Task: estimate the mBEEF result for Ta2Ru4CoNi in P4/mmm (-2% uniaxial strain along [001]).
Answer: atomic volume 13.3 Å^3/atom

Task: estimate the HSE06 result for ordered Mg0.6Hg0.2Zn0.2S in R3m (biaxially strained by +1% in the (11-20) plane).
Answer: computed direct gap Eg,dir 2.182 eV, ΔE vs. the undeformed cell 1.350 meV per atom and half-trace of the in-plane stress tensor (compression negative) 1.003 GPa

Q: What does PBEsol give for ordered Sn2.5Si1.5Pb in Imm2 (biaxially strained by +1% in the (001) plane)?
A: The atomic volume is 31.0 Å^3/atom.

Q: What does r2SCAN give for CdRb2Si in Cmcm?
A: The atomic volume is 36.9 Å^3/atom.

Task: estimate the HSEsol result for Xe in Im-3m.
Answer: conduction-band effective mass 0.45 m₀

Task: estimate the vdW-DF-cx result for ordered In0.875Al0.125Sb in Pmm2 (remark: doubtful: it includes the strain energy of another functional's geometry).
Answer: formation enthalpy 0.01 eV/atom

Task: estimate the r2SCAN result for Hf2TiSe3Te3 in P3m1.
Answer: index of refraction at 589 nm 2.957, index of refraction at 193 nm 1.852 and Im(ñ) at 193 nm 1.788

Q: What does PBEsol give for NbLa4Se2S in Fmmm?
A: The formation enthalpy is -1.19 eV/atom.